- EuCuSeF in P4/nmm, tetragonal: r²SCAN (remark: the magnetic order is undecided) max. atomic moment 6.73 Bohr magnetons, μ$_{0M}$ 1.15 T, energetic preference for ferromagnetism over the lowest-lying alternative ordering 0.0 meV per magnetic atom
- CaPd$_{5}$ in P4/mmm, tetragonal: r²SCAN (remark: the magnetic order is undecided) max. atomic moment 0.27 Bohr magnetons, μ$_{0M}$ 0.07 T, absolute spin polarisation at the Fermi level 28 %, energetic preference for ferromagnetism over the lowest-lying alternative ordering 0.0 meV per magnetic atom